Simulation summary

Within DD-RSH-CAM with spin-orbit coupling, orthorhombic Cs2Hg3Se4 (Ibam, orthorhombic) is found to have a theoretical DD-RSH-CAM minimum direct gap minus fundamental gap of 0.00 eV. Within r²SCAN, hexagonal LuAP (LuAlO3) (P63/mmc, hexagonal) is found to have a heat of formation of -3.5 eV per atom. Within r²SCAN, tetragonal LiAg2 (I4/mmm, tetragonal) is found to have an electrical resistivity of a square nanowire 8 nm wide at 300 K (r2SCAN) of 12.6 micro-ohm cm. Within phonons alone in PBEsol, at 300 K, YZrB4 (P6/mmm) is found to have an electron λ_mfp(300 K) of 16.4 nm. Within r²SCAN, orthorhombic rubidium hydroxide (RbOH) (Cmc21, orthorhombic) is found to have a heat of formation of -1.4 eV per atom. In experiments on RbOH (P21/m), the formation enthalpy is -419 kJ/mol, or -1.45 eV/atom (298 K). Within r²SCAN+U, orthorhombic MgAlCrO4 (Imma, orthorhombic) is found to have a net magnetic moment μ of 0.0 μB/atom. hexagonal Ba2PdSiC6 (P-6m2, hexagonal) was studied in r²SCAN, from the optical spectrum, where its plasma frequency of the conduction electrons equals 3.66 eV. rhombohedral Cs3(PF6)2I (R-3c, rhombohedral) was studied in r²SCAN+rVV10, where its decomposition energy (negative if stable) equals 13 meV/atom. hexagonal Zr5NiPb3 (P63/mcm, hexagonal) was studied in r²SCAN, where its V/N equals 22 Å³ per atom. hexagonal TiMoN2 (P63/mmc, hexagonal) was studied in r²SCAN, where its theoretical bandgap equals 0.0 eV. Within HSE06 with spin-orbit coupling, rhombohedral Bi2CdTiO6 (R3, rhombohedral) is found to have a conduction-band-edge spin splitting calculated with HSE06 of 383 meV, an energy gap Eg from the HSE06 hybrid functional with spin–orbit interaction of 3.53 eV, a HSE06 spin-splitting energy ΔE at the VBM of 25 meV, a direct–fundamental bandgap difference ΔEg in HSE06 with SOC of 0.08 eV and a valley splitting at the valence band maximum (HSE06) of 25 meV. cubic Li2BiSb (Fm-3m, cubic) was studied in r²SCAN, where its net magnetic moment μ equals 0.0 μB/atom.